Compound & Space group & Case & Method & Remark & Marcus barrier for valence-band hole capture by the -5 charge state [eV] \\
\hline
monoclinic HfO2 & P21/c & Au on Hf's site, net spin 1 μB at charge -4 and 0 μB at charge -5 & DFT-HSE06 & it has rearranged away from the named sites; one charge is never the lowest (negative U); an unsure charge correction; the host also self-traps holes; such barriers missed their lab check, and real ones can be far lower & 1.62 \\